With PBE0, we obtain for monoclinic CrFe2LiO4 (C2, no. 5) a crystallographic density D_x of 5.24 g/cm3. Calculations on rhombohedral Ag3Cs3P2 (R-3m, no. 166) with DFT-PBE yield a net magnetic moment μ of 0.00 μB per atom.